Calculated properties

We ran LDA on (Nb, N) co-substituted perovskite SrTiO3 (1 Nb on Ti sites and 1 N on O sites per 4 formula units) (lowest arrangement found, stress-free, space group P4, pseudocubic axes a ≤ b ≤ c, single domain at 0 K and fixed strain) (remark: the same calculation in r2SCAN+rVV10 missed its lab check; functionals disagree on whether it's polar; the cell is polar, so this may be a frozen ferroelectric's response; omits the quantum motion that keeps real SrTiO3 non-polar) and found that its mean zero-frequency dielectric permittivity ε(0) is 196, its static dielectric constant ε_0 in the a direction is 265, its b-axis static k value is 265 and its c-axis static dielectric constant is 56.7.

When P42/nmc tetragonal HfO2, Al on 6.25% of cation sites, compensating O vacancies on 1.56% of O sites (stress-free, one quasi-random Hf30Al2O63 cell) is calculated with LDA (remark: the same calculation in r2SCAN+rVV10 missed its lab check; the tetragonal cell is distorted, and is tetragonal only on average), the mean static dielectric constant at fixed strain is 28.9, the lowest principal low-frequency permittivity at constant strain, electronic plus ionic is 21.5, the intermediate principal component of the static permittivity tensor (clamped) is 30.6 and the largest principal static dielectric constant at fixed strain is 34.6.